Calculations on oxygen vacancy near the GeO<sub>2</sub>/Ge(001) interface (d = 4.9 Å from interface 2 into a-GeO<sub>2</sub>, local coordination 2 × Ge) with HSE06 (remark: one site in one model; one charge is only metastable; this method missed its lab check) yield a 0/-1 CTL with respect to the VBM of Ge of 1.16 eV, a depth of the (0/-1) transition level below the Ge conduction band edge of -0.50 eV, a (0/-1) charge transition level above the VBM of amorphous GeO<sub>2</sub> of 4.47 eV, a trap level (0/-1) below E<sub>C</sub> of a-GeO<sub>2</sub> of 0.71 eV, a 0/-2 CTL with respect to the VBM of Ge of 0.71 eV and a depth of the (0/-2) transition level below the Ge conduction band edge of -0.05 eV.

With HISS, we obtain for a Ge dangling bond (backed by three Ge) near the interface of Al2O3 on Ge(001) (0.5 Å into the Ge from interface 2, the lower (001) face of Ge against Al2O3) (remark: one site in one model; the same calculation in HSE06 failed its lab check on Si and SiC) a 0/-1 CTL with respect to the VBM of Ge of 0.36 eV.

Calculations on a near-interface Ge dangling bond with three Ge back-bonds at HfO<sub>2</sub>/Ge(001) (0.6 Å from the bottom HfO<sub>2</sub>/Ge(001) interface (interface 2), on the Ge side) with TASK (remark: one site in one model; one charge is only metastable; the same calculation in HSE06 failed its lab check on Si and SiC) yield a +1/0 CTL with respect to the VBM of Ge of -0.54 eV and a 0/-1 CTL with respect to the VBM of Ge of -0.16 eV.